Simulation summary

| Compound | Space group | Functional | Remark | Enthalpy of formation [eV/atom] |
|---|---|---|---|---|
| Mo4AuC2As | P-6m2 | hybrid DFT (HSE06) | - | -0.01 |
| PbMgCd2TeSSe2 | P1 | DFT (PBEsol) | - | -0.60 |
| CaPbSeO6 | P312 | DFT (r2SCAN) | - | -1.36 |
| Ti2V2CN3 | Imm2 | hybrid DFT (HSE06) | doubtful: it includes the strain energy of another functional's geometry | -1.28 |
| HfZrTi2N4 | Pmm2 | hybrid DFT (HSE06) | - | -1.70 |
| Bi2Ga2STe5 | R3m | r2SCAN+SOC | doubtful: it includes the strain energy of another functional's geometry | -0.17 |
| Au2AgIn | C2/m | SevenNet-0 (machine-learned potential) | - | -0.14 |
| MgZnSn2P3Sb | P1 | DFT (r2SCAN) | - | -0.26 |